{"formula": "Mg diffusion along the Σ3 (112)[1-10] symmetric tilt grain boundary in bcc Mo", "xc": "r²SCAN", "remark": "this method missed its lab check", "segregation energy from the Mo lattice interior, most stable bulk site as reference (negative = stable segregation) [eV]": -0.02}